Calculated properties

triclinic SrK2SiS3Se in #1; DFT-r2SCAN; ΔHf -1.52 eV/atom
tetragonal MgLaZn2Cd in #119; TM; DOS within ~0.2 eV of EF 0.790 states/eV per atom
LiNa2BiBr6 in R3; r²SCAN+D3(BJ)-ATM; hole effective mass (harmonic mean over directions) 2.962 m_0
monoclinic In3Ga3Sb2P4 in #8; DFT-HSE06; mean atomic volume 25.6 Å³ per atom
CuAu-ordered CuAlSe2 in P-4m2; DFT (LDA); ΔHf -0.61 eV/atom
trigonal IrTeCl in #156; r²SCAN+rVV10; hole effective mass (harmonic mean over directions) 1.009 m_0
orthorhombic MoAu in #59, on the lattice of TaAu; DFT-r2SCAN; DOS within ~0.2 eV of EF 0.763 states/eV per atom; intraband plasma frequency ωp (isotropic average) 4.941 eV; ρ × λ (directional average) 10.10 10⁻¹⁶ Ω m²
trigonal Mg3STe2 in #164, +1% biaxial strain in the (10-10) plane; DFT-HSE06 (remark: without LO-TO splitting); highest optical phonon frequency at Γ 305 cm-1
tetragonal Ti4IrCu3 in #99; PBEsol+DMFT; largest long-lived d-shell local moment in the paramagnetic state 0.140 μB; highest instantaneous on-site magnetic moment of the d electrons 1.674 μB; m*/m_band 1.135
SrCdBiF in P4/nmm, +2% uniaxial strain along [110], other dimensions held; DFT-PBEsol (remark: without LO-TO splitting); highest optical phonon frequency at Γ 212 cm-1
orthorhombic sodium metaborate in #36; DFT-HSE06; lowest optical phonon frequency at Γ (imaginary shown as negative) 63.75 cm-1
rhombohedral IrAlF6 in #148; DFT-PBEsol; modulus of rigidity (Hill average) 40.48 GPa; Young's modulus (Voigt–Reuss–Hill average) 94.46 GPa; C11 92.49 GPa; C12 -4.45 GPa; C13 42.27 GPa
cubic RhCoAl2 in #225; r²SCAN+rVV10; mean atomic volume 12.3 Å³ per atom
rhombohedral OsGaCl6 in #166; r²SCAN+rVV10 (remark: not the ground state); largest atomic spin magnetic moment 0.688 μB
Mg2CdSnS4 in R3m; SG4; calculated direct gap Eg,dir 1.478 eV
SrIn2P2 in R-3m; DFT-HSE06; ΔHf -0.71 eV/atom
monoclinic Ba2Cu2Cd2S5 in #12, +1% uniaxial strain along [001]; PET-OMAD-S+D3(BJ) (machine-learned potential); E_strain 0.523 meV per atom; uniaxial stress σ (positive in tension) 0.782 GPa
GaB2N2P in I-4m2, -1% biaxial strain in the (110) plane; DFT-r2SCAN; mean atomic volume 9.5 Å³ per atom
tetragonal NbRh2Al3 in #123; DFT (LDA); bulk modulus K 196 GPa
tetragonal Ba2RuRhPb2 in #115; DFT-PBEsol; crystallographic density Dx 8.627 g cm⁻³; nearest-neighbor distance averaged over all atoms 2.937 Å; length of lattice vector a 4.687 Å; cell parameter along the c axis 7.825 Å; avg. NN distance at the Pb site (4 neighbors) 2.739 Å
tetragonal Li2PbGeSe4 in #121; DFT-r2SCAN (remark: without LO-TO splitting); highest optical phonon frequency at Γ 350 cm-1
trigonal Ba2SrAs2 in #164, +1.5% biaxial strain in the (0001) plane, other dimensions held; DFT-HSE06; nearest-neighbor distance averaged over all atoms 3.314 Å; shortest bond length from As to its first coordination sphere 3.264 Å; first-shell As bond distance (max.) 3.602 Å
stannite Cu2ZnGeTe4; SG4; mean atomic volume 26.5 Å³ per atom
tetragonal Mo2Ag2Cu in #107, +0.8% uniaxial strain along [001]; DFT-PBEsol; mean atomic volume 14.9 Å³ per atom
rutile ruthenium dioxide, +2% biaxial strain in the (110) plane; r²SCAN-L; calculated band-gap energy 0.00 eV [experiment: unstrained RuO2 (rutile, P42/mnm): band gap 0 eV (metallic, no gap)]
orthorhombic Co6Zn3SnPb2 in #71; vdW-DF; DOS within ~0.4 eV of EF 0.774 states/eV per atom; spin polarization near EF 0.83 %; largest atomic spin magnetic moment 0.363 μB
MnHfN2 in P3m1, on the lattice of ZnHfN2; DFT-r2SCAN (remark: without LO-TO splitting); highest optical phonon frequency at Γ 694 cm-1
tetragonal SrIrFeB2 in #119; DFT-r2SCAN (remark: without LO-TO splitting); highest optical phonon frequency at Γ 666 cm-1
monoclinic In5P2As2Sb in #8, +1.6% uniaxial strain along [100]; PET-OMAD-S (machine-learned potential) (remark: without LO-TO splitting); highest optical phonon frequency at Γ 306 cm-1
HgGaAlS3Se in P1; SevenNet-l3i5 (machine-learned potential); mean atomic volume 24.4 Å³ per atom
Zr2NiPb in P21/m, on the lattice of Zr2NiGe; BLYP; calculated band-gap energy 0.00 eV
K2AcSbS4 in P2/m; DFT-HSE06; calculated direct gap Eg,dir 2.339 eV